Calculations on P substituting for Ge in Sn7Ge (space group P-43m) (1 in 4) with r2SCAN meta-GGA yield a substitutional energy of 0.48 eV.

Calculations on a neutral Zr vacancy (V$_\text{Zr}$) in hafnium zirconium selenide HfZrSe$_{4}$ (space group P$\bar{3}$m1, #164) (36-atom cell) with r2SCAN meta-GGA (remark: doubtful: the moment doesn't fit the electron count, so bands are partly filled on this k-mesh) yield a total spin magnetic moment of the cell of 2.256 μB and a maximum atom-resolved spin moment of 0.250 μB.